Computed values

A W–N defect pair (W(Hf)–N(O)) in HfZrO4 (hafnium zirconate) (space group Pc, #7) (polar orthorhombic phase, Hf and Zr in alternate (001) planes, charge +3, on the O site with 2 Hf at 2.04 to 2.13 Å and 1 Zr at 2.17 Å, atom: N with 1 O at 1.47 Å, 1 W at 1.86 Å and 1 Zr at 2.31 Å, part of the defect) was studied in r2SCAN ΔSCF (remark: such values missed their lab check), where its ΔEB(N 1s) relative to N_O (q = -1) equals 4.08 eV, its initial-state contribution to the N 1s core-level shift relative to substitutional N on the O site in charge state -1 equals 4.09 eV and its final-state relaxation contribution to the N 1s BE shift (reference: N on the O sublattice at charge -1) equals -0.01 eV.
Within LAK on r2SCAN+rVV10 geometries, 2H-WS2 (P63/mmc) with Fe on 4.17% of the W sites (7.7×10²⁰ cm⁻³) (bulk layered crystal, periodic array of neutral dopants, at the undoped r2SCAN+rVV10 lattice, site symmetry -6m2, no spin-orbit coupling) (remark: not checked against measurements; another form is close in energy, and other methods may prefer it; the valence band edge is ill-defined) is found to have a band center of the lowest minority-spin Fe d-derived CB state above the valence-band maximum of 1.43 eV, an onset of the lowest minority-spin Fe d-derived states in the conduction band above the VBM of 1.16 eV, an upper edge of the lowest minority-spin Fe d band in the conduction band, above the VBM of 1.69 eV, a filling of the lowest minority-spin iron d level in the conduction band of 0.0 % and a Fe site-projected fraction of the lowest minority-channel Fe d-like CB state of 54 %.
monoclinic (P21/c) HfO2 with Sr on 3.12% of the cation sites and Ta on 6.25% of the cation sites (stress-free, one quasi-random Hf29Ta2SrO64 cell) was studied in GGA-PBEsol (remark: not checked against measurements), where its smallest pseudocubic lattice constant equals 5.105 Å, its bpc (apc ≤ bpc ≤ cpc) equals 5.186 Å and its long-axis lattice parameter of the pseudocubic cell equals 5.273 Å.
A Si self-interstitial (Si(i)) in 3C-carborundum (space group F-43m, #216) (3C polytype, charge +3, spin 1/2, about C3v symmetry, nucleus: C with 4 Si at 1.87 to 1.89 Å, 6.45 Å from the atom with the most spin, mean of 6 alike) was studied in r2SCAN on HSE06 geometries (remark: the cell is far too small for this state; in a test radical the isotropic part was over 25% off the all-electron value), where its A_iso(¹³C) equals 16.1 MHz and its ¹³C anisotropic hyperfine parameter b (A∥ = a + 2b) equals -0.01 MHz.